DFT results

alpha-aluminum(III) oxide (space group R$\bar{3}$c, No. 167), Hf-on-Al substitution next to a Mg-on-Al substitution, charge +1, spin 1/2, about C1 symmetry by HSE06 → net spin on all the Al atoms -0.02 electrons, net spin on all the Hf atoms 0.00 electrons, net spin on all the Mg atoms 0.01 electrons, net spin on all the O atoms 1.02 electrons
AlN (aluminium nitride), Sn-on-Al substitution, charge 0, spin 1/2, about Cs symmetry by PBEsol on HSE06 geometries (remark: this charge is never the stable one) → net spin on all the Al atoms 0.17 electrons, net spin on all the N atoms 0.59 electrons, net spin on all the Sn atoms 0.23 electrons
hexagonal lanthanum sesquioxide, Al-on-La substitution next to an O monovacancy, charge -1, spin 1/2, on the O site with 4 La at a mean 2.39 Å, about Cs symmetry by r²SCAN on HSE06 geometries → net spin on all the Al atoms 0.00 electrons, net spin on all the La atoms 0.64 electrons, net spin on all the O atoms 0.37 electrons